Computed values

Task: estimate the DFT-PBE result for PbPt2Te3 (lead platinum telluride) (P3m1, No. 156).
Answer: net moment 0.00 μB per atom

Q: What does r2SCAN+rVV10 give for BaSbF (I4/mmm, No. 139)?
A: The volume is 28.3 Å³ per atom.